Computed values

Y4Ru2Zn2BC (space group Pmma), 2 + 2 superlattice / HSE06 hybrid DFT / calculated band gap 0.00 eV
Rb2MnBr2Cl2 (space group I4/mmm), m/n superlattice, m = 1, n = 1 / MGGAC (remark: not the ground state) / calculated band gap 2.84 eV
MoCoNi3 (space group Cm) / MACE-MPA-0 (machine-learned potential) / shear modulus (Hill average) 100.8 GPa / Young's modulus (Hill average) 263.5 GPa / highest zone-centre vibration of the computed cell 227.4 cm⁻¹ / Poisson's ratio (Hill average) 0.308 / longitudinal speed of sound in a polycrystal 6.207 km/s / transverse speed of sound in a polycrystal 3.272 km/s
NbS2H, sheet, two layers, turned 180°, S over Nb / r²SCAN+D3(BJ) / ionization potential 6.53 eV
VMoGe4 (space group Cmme), 2 + 2 superlattice / r2SCAN meta-GGA / mean distance from V to its 10 nearest neighbours 2.687 Å
CdHgS2 (space group P4/mmm), 3 + 3 superlattice / AM05 / calculated band gap 0.00 eV
CsKNbVN4 (space group F-43m), m/n superlattice, m = 1, n = 1 / HSE06 hybrid DFT / density 3.986 g/cm³ / mean distance to the nearest neighbour 2.236 Å / lattice constant a 8.526 Å / mean distance from V to its 4 nearest neighbours 1.782 Å / mean distance from Nb to its 4 nearest neighbours 1.910 Å
Y2Ir2Zn (space group Immm) / DFT (PBEsol) / calculated band gap 0.00 eV
Sn2Bi2Te3Se3 (space group P-1), m/n superlattice, m = 2, n = 2 / MS-B86bl (remark: doubtful: it includes the strain energy of another functional's geometry) / formation energy -0.22 eV per atom
CoInSn (space group P4/mbm), m/n superlattice, m = 1, n = 1 / TASK / calculated band gap 0.00 eV
Zr3SiB (space group Cmcm) / DFT (PBEsol) / formation energy -0.67 eV per atom
CaF2-type platinum dialuminide / LDA (VWN) / density of states within about 0.4 eV of the Fermi level 0.394 states/eV per atom